Calculated properties

exchange reaction Co(CH2CHCH2)(CO)3(g) + SiCl4(g) → CoCl(CO)3(g) + SiCl3CH2CHCH2(g) / r2SCAN-D4//ωB97X-D3(BJ) (remark: not checked against measurements) / ΔH_TS (298 K, singlet, step 1 of 2, vs. separated reactants) 169.6 kJ/mol
clean Mo(100), recoil ejection of Mo from the surface, kick 25° from the outward normal at a random open azimuth to the outermost Mo atom with 9 Mo-Mo bonds to the surface, 0.79 nm² cell at 0 K, single trajectory after a 8.699 eV recoil / r2SCAN molecular dynamics / potential energy gain after 14.05 fs 1.19 eV / potential energy gain after 30.96 fs 2.46 eV / potential energy gain after 46.84 fs 3.34 eV / potential energy gain after 67.02 fs 4.13 eV / potential energy gain after 88.89 fs 4.73 eV / potential energy gain after 115.78 fs 5.24 eV
Si(001)-(2×1):H surface (termination intact outside the sites involved), band of the Si-Si stretch of SiH3 bonded to Si (mixed with the motion of the slab's own bonds; one mode per cell) at the reacting site after the step Si2H6(g) → SiH3* + SiH3* (at the two atoms of one dimer (bare Si and bare C)), cell area 2.4 nm² / r2SCAN+rVV10 (remark: the product may have lower forms; less sure, as it couples to atoms that were held) / relative weight of the specified vibration in the band 68 %
SiO2(101) (α-cristobalite, 4.9 single silanols/nm²), band of the antisymmetric Mo-Cl stretch of Cl bonded to Mo (mixed with the skeletal bend at Mo bonded to two Cl, N and two O; one mode per cell) at the reacting site after the step O-MoOCl3* + NH3 → O-MoOCl2(NH2)* + HCl (earlier: MoOCl4 binds at O-H and loses Cl as HCl), cell area 1.6 nm² / GGA-PBEsol (remark: not checked against measurements; the product may have lower forms; less sure, as it couples to atoms that were held; rough, from few k-points) / in-plane IR intensity per cell (x + y) 34 km/mol
am-InGaZnO4, In atom (neighbours O at 2.09, 2.15, 2.17, 2.17 and 2.20 Å; nearest metal Ga at 2.93 Å; 2.76 Å from the defect) at an O vacancy with one H 2.5 Å away (charge 0; as H on metal; the missing O was bonded to 2 In and 2 Zn; the metals nearest to the vacant site are In at 2.3 Å, Zn at 2.4 Å, Zn at 2.4 Å, In at 2.8 Å and Zn at 2.9 Å) / LAK on r2SCAN geometries (remark: a learned potential made the glass; it may ionize in a larger cell; this form is never the stable one in HSE06) / spin-up minus spin-down s-electron count in the atomic PAW sphere 0.007 electrons / l = 1 projected spin population in the atom's PAW augmentation sphere 0.002 electrons / local d spin magnetization in the PAW sphere 0.000 electrons
hydroxylated wurtzite ZnO(0001) slab with 5.6 bridging OH per square nanometre, etch step *Zn + *OH + HF(g) + HF(g) → *Zn-F + HF(g) + H2O(g) (HF turning OH into H2O, with a second HF as the proton's relay), 1.08 nm² surface cell / rev-vdW-DF2//r2SCAN+rVV10 (remark: not checked against measurements; a higher saddle may lie on the way; the polar slab has an unscreened field; the saddle covers only a later part of the step) / energy barrier measured from the path's initial state 0.17 eV / ΔE‡ measured from the separated reactants -2.26 eV / overall E_a (max. rise from any state to a later one, incl. desorption) 2.06 eV
TiF4(g) + 2 Si2Cl6(g) + 6 H2(g) → TiSi2(s) + 2 SiF2(g) + 12 HCl(g) / ωB97M(2) with measured sublimation enthalpies and rev-vdW-DF2's formation energy of the solid (remark: the same calculation in ωB97M-V missed its lab check) / change in enthalpy on reaction, ΔH, at 298 K 9.97 eV
initially bare TiN(100), with N replaced by O at 8.4 per nm², recoil ejection of TiO from the surface, outward-normal kick to the whole TiO group incl. shared ligands, 2 Ti-N, 2 Ti-O and 4 O-Ti bonds to the surface, Ti 0.36 Å below the highest atom, 0.71 nm² cell, 0 K / r²SCAN / pre-recoil average Bader net charge of the nitrogen atoms bonded to it -1.81 e / pre-recoil average Bader net charge of the oxygen atoms bonded to it -1.44 e / pre-recoil average Bader net charge of the titanium atoms bonded to it 1.66 e
Pb adatom on free-standing O-doped 1H-MoSe2 monolayer (one upper-face Se replaced by O) / r2SCAN+rVV10 (remark: this method missed its lab check) / binding energy at the most stable site, relative to the free atom (positive = bound) 1.36 eV / transition-state energy relative to the isolated atom, for passage through the sheet 3.91 eV / energy at the most stable site relative to bulk Pb 1.74 eV / E_TS for penetration vs. bulk Pb 7.01 eV / energy relative to an adatom on the pristine sheet at its deepest site -0.31 eV / energy at the through-sheet saddle point with respect to an adatom on the defect-free sheet 4.96 eV
AbA/BcB/CaC/AbA/CaC-stacked 5-layer MoSe2, atomic planes listed from the bottom, A/B/C for anions and a/b/c for cations / HSE06 on r2SCAN+rVV10 geometries (remark: not checked against measurements) / computed VBM–CBM gap 1.49 eV
slab of Ge(111) whose top-layer atoms are each capped with one H, etch step (*Ge)Si(OH)3 + HF(g) + H2O(g) → *GeH + H2O(g) + SiF(OH)3(g) (HF breaking the last Si-Ge back bond, with H2O as the proton's relay), 1.25 nm² surface cell / HSE06-D3(BJ)//r2SCAN+rVV10 with a ωB97M-V cluster correction (remark: r2SCAN+rVV10 missed its lab check on barriers) / activation energy from the adsorbed state 1.11 eV / ΔE‡ measured from the separated reactants 0.16 eV / reverse barrier from the adsorbed products 1.93 eV
vapor-phase protolysis CrO2Cl2 + (CH3)3CNH2 -> CrO2((CH3)3CNH)Cl + HCl / PBE0-D3(BJ)//ωB97X-D3(BJ) (remark: the same calculation in ωB97M-V missed its lab check on activation energies) / ΔH‡ (298 K, singlet path, vs. separated reactants) 27.5 kJ/mol
CoSi2(111) (bare, Si-Co-Si termination), surface Si atom (bonded to 3 Co and 3 Si, and to Cl of the adsorbate; level with the adsorbate-free surface's top heavy atom; one of 2 alike) beside intact adsorbed AlMeCl2, 0.91 nm⁻² coverage / RPBE ΔSCF on r2SCAN+rVV10 geometries (remark: its lab check passed, but had no case like this; at best metastable, as a reacted form is lower) / Si 2p3/2 core-level binding energy relative to E_F (calibrated against one experimental peak) 99.65 eV / Si 2p3/2 binding energy shift relative to the substrate peak 0.15 eV
surface decomposition of CH3F* to CH3* + F* on the Al termination of NiAl(100) / harmonic transition-state theory on optB88-vdW//rev-vdW-DF2 (remark: the same calculation in rev-vdW-DF2 missed its lab check on barriers; a structure isn't fully relaxed; the program warned about an electronic state) / log10(k_1/s⁻¹), forward step, T = 200 °C 11.8 / log10(k_1/s⁻¹), forward step, T = 300 °C 12.1 / log10(k_1/s⁻¹), forward step, T = 400 °C 12.3 / log₁₀(k_−1/s⁻¹), reverse step, per site with θ = 1 for each reacting adsorbate, T = 300 °C -16.8 / common logarithm of the reaction probability per molecule striking the surface from the gas at 300 °C -0.1
near-interface Si dangling bond backed by three C, Al2O3 on 4H-SiC(0001), 0.8 Å into the 4H-SiC from interface 1, the Si face, (0001), of 4H-SiC against Al2O3, total charge 0, reaction: Si• + NH3 → Si-NH2 + H / HISS (remark: one path at one site in one model; an end point may not be fully relaxed; the path dips below its start; not checked against measurements) / reaction energy ΔE_r (E_FS − E_IS) -0.39 eV
a-In-Ga-O (cation ratio In:Ga = 2:1), O atom (bonded to 2 In and 2 Ga; 2.61 Å from the defect) at an O vacancy (charge 0; the missing O was bonded to 2 In and 1 Ga; nearest metals In at 1.7 Å, Ga at 1.9 Å, In at 2.4 Å, In at 3.4 Å and In at 3.4 Å) / r²SCAN (remark: such values missed their lab check; a learned potential made the glass; it may ionize in a larger cell) / C_Q(¹⁷O) 2.11 MHz / η_Q 0.41
cubic diamond (C), substitutional Re dopant, charge state +1, 2 unpaired electrons / PBEsol (partly with r2SCAN force constants) + T-matrix (remark: not checked against measurements; leaves out scattering by the defect's spin or reorientation; from a small supercell, whose images affect the defect strongly) / frequency of the lowest phonon-scattering resonance, sharp or broad, determined from scattering phase shifts 4.2 THz
clean NiO(100), etch step *Ni + *OH + HF(g) → *Ni-F + H2O(g) (HF turning OH into H2O; once the site has reacted with 1 HF), 1.38 nm² surface cell / r2SCAN+rVV10 (remark: not checked against measurements; no Hubbard U; other bonds change too) / ΔE (separated reactants → separated products, best site) 0.17 eV
orthorhombic Si2N2O (space group Cmc2_1), Ni dopant on a Si site, charge 0, spin 2, about C1 symmetry, nucleus: Ni with 1 O at 1.77 Å and 3 N at 1.84 to 1.90 Å, part of the defect and with the most spin / HSE06 (remark: not checked against measurements) / ⁶¹Ni quadrupole coupling constant -20.5 MHz / quadrupolar asymmetry parameter η_Q 0.40
zinc blende ZnTe, B dopant on a Te site / DD-RSH-CAM / highest stable charge state 1 e
amorphous In-Zn oxide (In:Zn = 1:2), Zn atom (bonded to 4 O; 3.31 Å from the defect) at an O vacancy with one H 2.9 Å away (charge -1; as H on metal; the missing O was bonded to 1 In and 3 Zn; the metals nearest to the vacant site are Zn at 1.5 Å, Zn at 1.6 Å, Zn at 1.9 Å, In at 2.7 Å and In at 2.9 Å) / r²SCAN (remark: such values missed their lab check; a learned potential made the glass; metals trap two of the electrons, and in HSE06 such forms are almost never as stable as charge +1) / C_Q(⁶⁷Zn) 22.0 MHz / η_Q 0.27
amorphous In-Ga oxide (In:Ga = 1:1), O atom (bonded to 3 In and 1 Ga; 2.41 Å from the defect) at an O vacancy holding one H (charge +1; as H on metal; the missing O was bonded to 1 In and 2 Ga; nearest metals Ga at 1.9 Å, In at 2.2 Å, Ga at 2.4 Å, Ga at 2.9 Å and Ga at 3.5 Å) / LAK on r2SCAN geometries (remark: such values missed their lab check; a learned potential made the glass; the sign means little, as η is near 1) / C_Q(¹⁷O) -2.64 MHz
4H-SiC (space group P6_3mc), Sc–H defect pair (Sc_{Si}–H_{i}), 4H polytype, charge -2, on the Si site with 4 C at 1.88 to 1.89 Å, atom: C with 3 Si at 1.80 to 1.83 Å and 1 Sc at 2.13 Å, 2.1 Å from the defect / PBEsol ΔSCF on r2SCAN geometries (remark: such values missed their lab check) / carbon 1s core-electron binding energy minus its value at the same site in the defect-free lattice -1.84 eV / C 1s XPS chemical shift vs. the mean of all carbon sites in the defect-free crystal -1.87 eV
V_O with NH added near the interface between amorphous SiO2 and β-Ga2O3(-201), interface 1, 1.0 Å deep in β-Ga2O3 / HISS (remark: one site in one model; the passivant doesn't stay bonded at the defect; includes a wider rearrangement of the stack; an unsure charge correction; not checked against measurements) / binding energy (positive if bound) relative to a free NH radical (Fermi level at the VBM of β-Ga2O3) 11.73 eV
wurtzite AlN (space group P63mc), Be on Al's site next to interstitial H, charge -1, spin 1/2, about Cs symmetry, nucleus: Al with 4 N at 1.87 to 1.90 Å, 4.0 Å from the atom with the most spin / r2SCAN on HSE06 geometries (remark: this charge is never the stable one; the isotropic part lacks core polarization) / ²⁷Al isotropic hyperfine coupling constant 25.5 MHz / b(²⁷Al) = (A_∥ − A_iso)/2 2.39 MHz
gas-phase ion-pair formation e⁻ + MgCp2(OH2) → MgCp(OH2)⁺ + Cp⁻ + e⁻ / r2SCAN-D4//ωB97X-D3(BJ) (remark: not checked against measurements) / 0 K thermochemical limit for the reaction 6.61 eV
post-reactive complex for WO2Cl2 + Ga(CH3)3 → WO2(CH3)Cl + Ga(CH3)2Cl (ligand exchange, gas phase), S = 0 / r2SCAN-D4//ωB97X-D3(BJ) (remark: not checked against measurements) / ΔH(298 K) relative to separated reactants -115.5 kJ/mol
SiH2I2* → SiH2I* + I* on Cl-precovered, Si-terminated tetragonal WSi2(112) (8.0 Cl/nm²), surface cell area 1.24 nm² / r2SCAN+rVV10//rev-vdW-DF2 (remark: the same calculation in rev-vdW-DF2 missed its lab check on clean surfaces' barriers; the surface itself rearranges; the layer rearranges into a higher form than its reference, and a lower one may exist; the layer has a lower arrangement that the search missed; counts from the reactant's rearranged layer; the top may be too high, as its layer is in a higher form than the reactant's; may include a further rebuilding of the surface; no saddle, and the path may rise further) / E_max(proposed path) − E(separately adsorbed products) 3.23 eV
adatom of Al on free-standing puckered monolayer SnS / HSE06 (remark: such values missed their lab check) / (2+/1+) defect level above the top of the valence band 0.24 eV / (2+/1+) defect level below the bottom of the conduction band 1.99 eV / defect level ε(+2/+1) with respect to the vacuum level -4.97 eV / (1+/1-) defect level above the top of the valence band 1.63 eV / (1+/1-) defect level below the bottom of the conduction band 0.60 eV / defect level ε(+1/-1) with respect to the vacuum level -3.58 eV
gaseous CH2OMe, name: methoxymethyl radical / binary-encounter-Bethe (BEB) theory on G0W0 levels//ωB97X-D3(BJ) (remark: not checked against measurements) / ⟨σ_ion v⟩ for Maxwellian electrons at kT_e = 2 eV 2.6e-16 m³/s / ⟨σ_ion v⟩ for Maxwellian electrons at kT_e = 3 eV 1.6e-15 m³/s / ⟨σ_ion v⟩ for Maxwellian electrons at kT_e = 5 eV 9.4e-15 m³/s / ⟨σ_ion v⟩ for Maxwellian electrons at kT_e = 10 eV 4.9e-14 m³/s
diffusion of subsurface N toward the Al/Rh-terminated RhAl(110) surface, areal density 1.3 N atoms/nm², from the strongest binding site no more than 2.15 Å below the surface to the strongest one on it / BEEF-vdW + harmonic transition-state theory on rescaled rev-vdW-DF2 geometries and vibrations (remark: not checked against measurements) / log₁₀(k/s⁻¹) at 200 °C 10.4 / log₁₀(k/s⁻¹) at 300 °C 10.8 / log₁₀(k/s⁻¹) at 400 °C 11.2
homogeneous gas-phase silylation step ZrCl4 + Si2Cl6 → Zr(SiCl3)Cl3 + SiCl4 / ωB97X-D3(BJ) / entropy of activation at 298 K and 1 bar (singlet pathway, from separated reactants) -187.3 J/(mol K) / ΔZPVE from the separated reactants to the singlet TS 2.8 kJ/mol